DFT results

crystal & space group & system & functional & remark & result \\
\hline
SiI2N(CH3)2(ads) on hex. MoSi2(10-11) (Si-term.) & - & - & rev-vdW-DF2 & - & adsorbate net charge from Bader charge analysis -0.47 e; work function change upon adsorption at one adsorbate per 1.07 nm² -0.50 eV; wavenumber of the stiffest harmonic adsorbate mode 3048 1/cm \\
(2×1) phase of Cl-covered Si(001) & - & neutral Sn atom on Si's site, slab model with a 2.36 nm² lateral cell & r2SCAN+rVV10 & this method missed its lab check & layer-9-to-layer-6 segregation energy, negative values favour segregation -0.01 eV \\
In-Ga-Zn oxide (amorphous, 1:1:2 metal atomic ratio) & - & Ga atom (bonded to 4 O; 3.59 Å from the defect) at an O vacancy holding one H (charge -1; as H on metal; the missing O was bonded to 1 In and 2 Zn; nearest metals Zn at 1.9 Å, Zn at 2.3 Å, Zn at 2.9 Å, In at 2.9 Å and Zn at 3.3 Å) & DFT (r2SCAN) & such values missed their lab check; a learned potential made the glass; it may ionize in a larger cell; metals trap two of the electrons, and in HSE06 such forms are almost never as stable as charge +1; includes a lasting rearrangement of the glass & ⁷¹Ga NMR quadrupolar coupling parameter C_Q -12.2 MHz; electric field gradient asymmetry parameter 0.73 \\
the reaction Me-amd* → CH3NC(CH3)NCH2* + H* on Ni/Si-terminated NiSi(111) & - & Me-amd: N,N'-dimethylacetamidinate & harmonic transition-state theory on r2SCAN+rVV10//rev-vdW-DF2 & the same calculation in rev-vdW-DF2 missed its lab check on barriers & log10 k_fwd (s⁻¹) at 200 °C -0.8; log10 k_fwd (s⁻¹) at 300 °C 1.6; log10 k_fwd (s⁻¹) at 400 °C 3.3; log10 kb (s⁻¹ per site, unit coverages) at 300 °C -0.5 \\
removal of one fluorine atom from an isolated SiH3F molecule to leave SiH3 & - & - & r2SCAN-D4//ωB97X-D3(BJ) & not checked against measurements & bond cleavage energy at 0 K 6.25 eV \\
clean TiN(100) surface & - & diethyl sulfide adsorbed, 1.16 nm² of surface per supercell & optB88-vdW//r2SCAN+rVV10 & not checked against measurements & non-dissociative adsorption energy (negative if bound) -1.06 eV \\
ZnGaInO4 & P2/m & lithium-gallium pair (Li_Zn–Ga_Zn), ordered-cation model, ground-state structure for each q & hybrid DFT (HSE06) & the supercell may bias an open shell's anisotropy; not checked against measurements & dE_f/dε_∥ ((001) biaxial strain, tension positive, charge state +1, EF = E_VBM) 114 meV/%; formation energy change per unit tensile strain under [100] uniaxial stress, q = +1, EF at the valence band maximum 22 meV/% \\
elementary step CH2C(CH2)CH2O* + O* → CH2C(CH2)CHO* + OH* on Ru(10-11) & - & - & harmonic transition-state theory on optB88-vdW//rev-vdW-DF2 & the same calculation in rev-vdW-DF2 missed its lab check on barriers & 200 °C forward rate constant per site at unit coverages, log10(k/s⁻¹) -2.1; 300 °C forward rate constant per site at unit coverages, log10(k/s⁻¹) 0.5; 400 °C forward rate constant per site at unit coverages, log10(k/s⁻¹) 2.4; log10 kb (s⁻¹ per site, unit coverages) at 300 °C 0.2 \\
gaseous SiHCl(CH3)2 & - & - & ωB97X-D3(BJ) & - & net dipole moment 2.20 D \\
reaction Si(OH)3-OGa(OH)2(H2O) + H2O (aqueous Si–O cleavage, Ga silicate cluster model) & - & associative reaction in pure water with 3 more waters included explicitly, alternative to the lowest route found & ωB97M-V/C-PCM//B3LYP-D4 & this method missed its lab check; the metal has fewer neighbors than in many solids, so may react far more easily than its film; the metal may hold too few waters; forms with a further bridge, which can be much lower, were left out & activation free energy at 25 °C (largest rise from the reactants or any earlier minimum) 80.0 kJ mol⁻¹ \\
adsorbate-free monoclinic WO3(001) surface & - & ordered monolayer of the carboxylic acid C13H10O2 (R-COOH → RCOO* + H*, R = biphenyl-4-yl, H* on a surface anion), 2-molecule cell, 3.69 molecules/nm² & optB88-vdW on rev-vdW-DF2 geometries & not checked against measurements; protons moved, so the layer isn't quite the equation's product & monolayer formation energy per molecule from the uncoated substrate and the vapor (negative values favorable) -2.28 eV \\
oxygen vacancy (V_O) close to the interface between amorphous Al2O3 and amorphous InGaZnO4 & - & site in the amorphous InGaZnO4 film, 0.2 Å off interface 1, bonds to 1 aluminum, 1 gallium and 1 zinc & hybrid DFT (HSE06) & one site in one model; a metastable level; the glass itself may hold the carrier; this method missed its lab check; includes rebonding & vertical charge transition level above the VBM of amorphous InGaZnO4 (charge 0 → +1) 0.85 eV; structural relaxation energy after vertical charging, q = 0 to q = +1 1.27 eV; mass-weighted atomic displacement on charge capture or emission, ΔQ (+1/0) 4.6 amu^½ Å \\